Computed values

Rh3CoGa4 (P4/mmm) by r2SCAN => atomic volume 13.1 A^3/atom